Calculated properties

- rhombohedral AlB3GaN5 in R3m, #160, +0.75% biaxial strain in the (0001) plane: HSE computed bandgap energy 3.80 eV
- tetragonal gallium bismuth arsenide Ga2BiAs in P-4m2, #115: r²SCAN frequency of the lowest Γ-point optical mode (negative values denote imaginary frequencies) 59.67 cm-1, lattice thermal conductivity at 300 K, averaged over x, y and z 13.57 W/m·K, κ_L perpendicular to c at 300 K 14.50 W/m·K, κ_ph ∥ c at 300 K 11.72 W/m·K, lattice thermal conductivity (κ_xx + κ_yy + κ_zz)/3 at 300 K with one isotope per element 13.71 W/m·K
- orthorhombic Al3AsBP3 in Pmm2, #25, -1% biaxial strain in the (001) plane: r²SCAN (remark: without LO-TO splitting) maximum zone-center phonon frequency (no LO-TO splitting) 645 cm-1
- monoclinic Ca-Cu-Ga compound Ca2Cu3Ga in Cm, #8: PET-OMat-S (machine-learned potential) (remark: without LO-TO splitting) maximum zone-center phonon frequency (no LO-TO splitting) 208 cm-1
- trigonal Lu-Cu-Al compound Lu2CuAl3 in P3m1, #156: GGA-PBEsol crystallographic density D_x 7.270 g/cm^3, avg. NN distance r_NN 2.684 angstrom, cell length a 4.388 angstrom, c 6.773 angstrom, mean bond length between the Lu site and its 14 nearest neighbours 3.101 angstrom
- tetragonal Ag2CdGeS4 in I-42m, #121, +2% uniaxial strain along [100], other dimensions held: r²SCAN frequency of the lowest Γ-point optical mode (negative values denote imaginary frequencies) 36.86 cm-1
- monoclinic bismuth niobium oxide BiNbO4 in C2/c, #15, +2% biaxial strain in the (001) plane: r²SCAN E_strained − E_unstrained 3.955 meV per atom, ⟨σ_∥⟩ (tension positive) 2.141 GPa
- cubic perovskite BaNbO3 in Pm-3m, #221, at 5 GPa: r²SCAN computed bandgap energy 0.00 eV
- monoclinic W-Nb compound W5Nb3 in Pm, #6: GGA-PBEsol bulk modulus 259 GPa
- orthorhombic Cd3HgSSeTe2 in Amm2, #38: GGA-PBEsol heat of formation -0.38 eV per atom
- orthorhombic Sc-Ru-Ga compound ScRuGa in Imma, #74: HSE electronic DOS in a window of about ±0.2 eV centered on the Fermi energy 0.506 states/eV per atom
- tetragonal copper indium aluminum telluride CuIn4AlTe8 in P-42m, #111: PET-OMat-S (machine-learned potential) shear modulus (VRH average) 13.36 GPa, VRH-averaged elastic modulus E 33.57 GPa, elastic stiffness c11 34.16 GPa, elastic stiffness c12 16.17 GPa, elastic stiffness c13 18.15 GPa, elastic stiffness c33 33.41 GPa
- hexagonal titanium nickel germanide TiNiGe in P-62m, #189: HSE electronic DOS in a window of about ±0.2 eV centered on the Fermi energy 0.353 states/eV per atom
- rhombohedral scandium zinc aluminum oxide ScZnAlO4 in R3m, #160, +1.2% uniaxial strain along [0001]: rVV10 computed bandgap energy 2.90 eV
- rhombohedral cadmium mercury zinc sulfide CdHg4Zn3S8 in R3m, #160: Stillinger-Weber (force field) bulk modulus 81 GPa
- K6Au2IBr3 in C2: r²SCAN crystallographic density D_x 3.633 g/cm^3, avg. NN distance r_NN 3.305 angstrom, cell length a 8.226 angstrom, lattice parameter b 14.29 angstrom, c 8.218 angstrom, angle between the a and c axes of the conventional cell 109.6 °